Computed values

ordered Hf$_{0.5}$Zr$_{0.5}$O$_{2}$ (Pc), vacancy–Ta complex (V$_{O}$–Ta$_{Hf}$), polar orthorhombic phase, Hf and Zr in alternate (001) planes, charge -2, spin 1/2, on the O site with 1 Hf and 2 Zr at a mean 2.11 Å, about C1 symmetry, nucleus: Zr with 6 O at 2.03 to 2.31 Å, 3.06 Å from the atom with the most spin; PBEsol on HSE06 geometries (remark: hardly checked against measurements for such a metal; the isotropic part lacks core polarization); axial hyperfine parameter b of ⁹¹Zr (defined by A∥ = a + 2b): -6.45 MHz
monoclinic zirconia, Cl–C complex (Cl$_{O}$–C$_{O}$), charge -2, spin 1/2, on the O site with 4 Zr at a mean 2.21 Å and the O site with 3 Zr at a mean 2.09 Å, about C1 symmetry, nucleus: Zr with 6 O at 2.11 to 2.28 Å and 1 Cl at 2.41 Å, with the most spin; hybrid DFT (HSE06) (remark: hardly checked against measurements for such a metal; the orbital term is left out, and may be large; the isotropic part lacks core polarization); axial hyperfine parameter b of ⁹¹Zr (defined by A∥ = a + 2b): -10.3 MHz